Simulation summary

* NaBS2 in R-3c: r2SCAN meta-GGA ΔE$_f$ -0.9 eV atom⁻¹
* Cd(OH)Cl·2H$_2$O in P1: r2SCAN+rVV10 ΔE$_f$ -1.1 eV atom⁻¹
* La-Ni-Be compound LaNiBe$_{12}$ in Fm-3c: r2SCAN+rVV10 ΔE$_f$ -0.2 eV atom⁻¹
* vanadium cobalt silicide V$_2$Co$_3$Si in P6$_3$/mmc, spin-paired calculation: r2SCAN meta-GGA ΔE$_f$ -0.2 eV atom⁻¹
* iridium arsenide Ir$_2$As in Fm-3m, spin-paired calculation: r2SCAN meta-GGA ΔE$_f$ 0.0 eV atom⁻¹
* TiMnFe in Cmcm: r2SCAN meta-GGA ΔE$_f$ -0.1 eV atom⁻¹
* Fe$_2$(SO$_4$)$_2$F$_3$ in P-1: r2SCAN+U ΔE$_f$ -1.7 eV atom⁻¹
* Fe-Co compound Fe$_3$Co$_2$ in I4/mmm: r2SCAN meta-GGA ΔE$_f$ -0.2 eV atom⁻¹
* Cs-In-Sn compound Cs$_3$InSn$_5$ in I4mm: r2SCAN meta-GGA ΔE$_f$ -0.3 eV atom⁻¹
* Pd-Bi compound Pd$_3$Bi in Cmcm: r2SCAN meta-GGA ΔE$_f$ -0.2 eV atom⁻¹
* Ag$_2$HgGeTe$_4$ in I-4: r2SCAN meta-GGA ΔE$_f$ -0.1 eV atom⁻¹
* FeZrTe in F-43m: DFT (PBE) ΔE$_f$ -0.5 eV atom⁻¹
* magnesium vanadium oxide MgV$_4$O$_5$ in C2/m: r2SCAN+U ΔE$_f$ -2.3 eV atom⁻¹
* tetragonal BaCoS2 in P4/nmm: r2SCAN meta-GGA ΔE$_f$ -1.4 eV atom⁻¹
* lithium beryllium hydride LiBe$_6$H$_{13}$ in C2/c: r2SCAN meta-GGA ΔE$_f$ -0.1 eV atom⁻¹
* W6Ni16Be7 in Fm-3m: r2SCAN meta-GGA ΔE$_f$ -0.2 eV atom⁻¹
* NdCrOS in P4/nmm: r2SCAN meta-GGA ΔE$_f$ -2.2 eV atom⁻¹
* TlSrI₃ in Pnma: r2SCAN+rVV10 ΔE$_f$ -1.4 eV atom⁻¹
* Ba2RhO4 in I4/mmm: r2SCAN meta-GGA ΔE$_f$ -2.2 eV atom⁻¹
* TlBi$_2$O$_4$Br in P4/mmm: r2SCAN+rVV10 ΔE$_f$ -1.2 eV atom⁻¹
* lanthanum thorium tantalum oxide LaThTaO$_6$ in C2: r2SCAN meta-GGA ΔE$_f$ -3.7 eV atom⁻¹
* lithium nickel chromium sulfide LiNiCr$_4$S$_8$ in F-43m: r2SCAN meta-GGA ΔE$_f$ -1.0 eV atom⁻¹
* rhombohedral Ni3Se2 in R32: r2SCAN meta-GGA ΔE$_f$ -0.3 eV atom⁻¹; vs measured: formation enthalpy -179.5 kJ/mol (298.15 K, direct reaction calorimetry)
* thallium yttrium oxide TlYO$_2$ in P6$_3$/mmc: DFT (PBE) ΔE$_f$ -2.4 eV atom⁻¹